DFT results

crystal; case; functional; result
intermediate species in the vapor-phase ligand exchange of WHF5 with BH3 producing WH2F4 and BH2F; singlet, with both the old and the new bonds; ωB97X-D3(BJ); "W-F bond length (bond that breaks during the reaction) 2.09 angstrom; MBO of the W–F bond that breaks in the reaction 0.44; B-H bond length (bond that breaks during the reaction) 1.39 angstrom; MBO of the B–H bond that breaks in the reaction 0.38; W-H bond distance (bond that forms during the reaction) 1.82 angstrom; Mayer bond index of the W-H bond that the reaction creates 0.53"
the transition state of the gas-phase insertion WOF4 + SiF2 → WO(SiF3)F3; singlet path; ωB97X-D3(BJ); "breaking W–F bond length 1.99 angstrom; Mayer bond order for the W-F bond being cleaved 0.62; forming W–Si bond length 2.76 angstrom; Mayer bond order between the bond-forming W and Si atoms 0.50; forming Si–F bond length 2.11 angstrom; Mayer bond order between the bond-forming Si and F atoms 0.33"
the gas-phase protolysis WH2(O)F2 + H2 → WH3(O)F + HF; -; ωB97X-D3(BJ); "length of the reacting W–F bond in the first reactant 1.87 angstrom; Mayer bond order in reactant 1 of the W–F bond involved in the reaction 0.96; Hirshfeld partial charge on the W atom of the first reactant 0.80 e; second-reactant H-H bond length for the bond that reacts 0.76 angstrom; bond order (Mayer) of the second reactant's H-H bond involved in the reaction 1.00"
the product complex of the gas-phase protolysis WH(O)F3 + H2 → WH2(O)F2 + HF; singlet; ωB97X-D3(BJ); "W-F bond length (bond that breaks during the reaction) 2.59 angstrom; MBO of the W–F bond that breaks in the reaction 0.14; interatomic distance for the H–H bond that undergoes cleavage 2.83 angstrom; Mayer bond index of the scissile H–H bond 0.00; W-H bond distance (bond that forms during the reaction) 1.70 angstrom; Mayer bond index of the W-H bond that the reaction creates 0.95"
RC for the gas-phase protolysis WOF4 + HN(CH3)2 → WO(N(CH3)2)F3 + HF; singlet; ωB97X-D3(BJ); "W-F bond length (bond that breaks during the reaction) 1.87 angstrom; MBO of the W–F bond that breaks in the reaction 0.96; H-N bond length (bond that breaks during the reaction) 1.02 angstrom; MBO of the H–N bond that breaks in the reaction 0.95; W-N bond distance (bond that forms during the reaction) 2.41 angstrom; Mayer bond index of the W-N bond that the reaction creates 0.31"